Simulation summary

formula & space group & system & theory & remark & result \\
\hline
Y2CoZn4Pb4 & Pmm2 & +2% biaxial strain in the (010) plane & DFT-PBE & - & N(E) within ~0.4 eV of EF 0.510 states/eV per atom; strain energy 4.940 meV/atom; average in-plane stress (tensile positive) 1.564 GPa \\
TiPtS₂Se₂ & P3m1, no. 156 & - & PBE+D3(BJ) & - & N(E) within ~0.4 eV of EF 0.225 states/eV per atom \\
indium (In) & R3̄m, no. 166 & - & DFT-PBE & doubtful & N(E) within ~0.4 eV of EF 0.464 states/eV per atom \\
TaNb₅P₆ & Pmm2, no. 25 & - & DFT-PBE & - & N(E) within ~0.4 eV of EF 0.282 states/eV per atom \\
NbSnO4 & P2/c & - & DFT-PBEsol & - & N(E) within ~0.4 eV of EF 0.274 states/eV per atom \\
Ba₂SrNb₃O₉ & P3̄m1, no. 164 & - & DFT-PBE & - & N(E) within ~0.4 eV of EF 0.256 states/eV per atom \\
Ta₂NbN₃ & Pmc2₁, no. 26 & +0.5% isotropic strain within the (100) plane & DFT-PBE & - & N(E) within ~0.4 eV of EF 0.124 states/eV per atom; strain energy 1.079 meV/atom; average in-plane stress (tensile positive) 3.200 GPa \\
PbFe₂OS₂ & Pmmn, no. 59 & - & DFT (LDA) & - & N(E) within ~0.4 eV of EF 0.889 states/eV per atom; spin polarisation of the electronic states near the Fermi level -3.02 %; maximum spin magnetic moment on a single atom 2.289 μ_B \\